DFT results

AuGeSiP3 (space group Cm); DFT-r2SCAN (remark: without LO-TO splitting); highest Γ-point phonon frequency 491 cm⁻¹
SrV₂O₆ (strontium metavanadate) (space group C2/m, #12); DFT-PBEsol (remark: doubtful: two programs disagree under PBEsol); bulk modulus 69 GPa
Au₃SnBiSb (space group Cmcm, #63); r²SCAN-L; V/N 25 Å³/atom
RuIrAu2 (space group I-4m2); DFT-PBEsol; formation energy 0.4 eV atom⁻¹
Hf₂ZrSnSe₂S₆ (space group Cm, #8); r²SCAN+rVV10; calculated density 5.380 g/cc; average nearest-neighbor distance ⟨d_NN⟩ 2.563 Å; cell parameter a 11.99 Å; unit-cell parameter b 7.395 Å; unit-cell edge length c 8.737 Å; conventional unit cell angle β 133.1 degrees
CaCdZn₂S₄ (space group Amm2, #38); r²SCAN+D3(BJ)-ATM; directionally averaged hole effective mass (harmonic mean) 0.522 m_0
Ti4NbCo (space group P4/mmm); DFT (LDA); N(E) within ~0.2 eV of E_F 1.249 states/eV per atom; largest local magnetic moment (spin contribution) 0.000 μB
monoclinic gallium(III) sulfide (space group Cc, #9), at 8 GPa; DFT-HSE06; calculated VBM–CBM gap 3.2 eV; vs expt.: Ga2S3 (Cc) at ambient pressure: band gap 2.8 eV
HfTeS4 (space group C2/m); HSE06+D3(BJ); calculated VBM–CBM gap 1.3 eV
SnHfSiGeO₇ (space group P1, #1), -2.4% uniaxial strain along [001]; AK13; calculated VBM–CBM gap 4.0 eV
In₂Al₂N₃As (space group Pm, #6), -1% biaxial strain in the (001) plane; DFT-r2SCAN; N(E) within ~0.2 eV of E_F 0.110 states/eV per atom; strain energy E_s 2.213 meV atom⁻¹; average in-plane normal stress (+ tensile, − compressive) -2.357 GPa
ZrAgAl (space group P-6m2, #187); MACE-MPA-0 (machine-learned potential); lowest zone-center optical phonon frequency (negative if imaginary) 93.11 cm⁻¹
BaIrGe₂ (space group R-3m, #166); OFR2; N(E) within ~0.2 eV of E_F 0.607 states/eV per atom; ⟨v_F⟩ 4.189 10⁵ m/s
Cs2AlVTe4 (space group C2); r²SCAN+rVV10; net magnetization 0.2 μB per atom
LiHClBr (space group Cm, #8); MS-PBEl; V/N 25 Å³/atom
HfTi₂ZrO₈ (space group Imm2, #44); DFT-PBEsol; V/N 11 Å³/atom
LaHgBiO (space group P4/nmm); DFT (LDA); N(E) within ~0.2 eV of E_F 0.262 states/eV per atom
Mg₄CdZnS₆ (space group P2/m, #10); HISS; calculated direct band gap 3.319 eV
SbGa₃Se₄Te₂ (space group Cm, #8); evGW@r²SCAN; calculated VBM–CBM gap 1.7 eV
AuSnAs (space group R3m, #160); evGW0@r²SCAN; calculated VBM–CBM gap 1.3 eV
MgZn₂Se₃ (space group Imm2, #44); HISS; calculated direct band gap 3.222 eV
BaPtSi₃ (space group I4mm, #107); DFT-HSE06; V/N 19 Å³/atom
PdPt₃S₄ (space group Fmmm, #69); PET-OMAD-S (machine-learned potential); S-wave velocity of the polycrystalline material 1.686 km/s; elastic-constant Debye temperature T_D 215.6 K
B₃N₂P (space group I-4m2, #119), +4.5% uniaxial strain along [100]; AM05; calculated VBM–CBM gap 0.9 eV